Calculated properties

| formula | symmetry | system | functional | result |
|---|---|---|---|---|
| P4PdSi3 | I-42m, #121 | B_Si (site 2 of 2), 1 of 12 replaced | MACE-MPA-0+D3(BJ) (machine-learned potential) | substitution energy -0.01 eV |
| AuIn2Ni | P-3m1, #164 | - | AM05 | density of states within about 0.2 eV of the Fermi level 0.427 states/eV per atom; mean Fermi velocity 8.391 10⁵ m/s |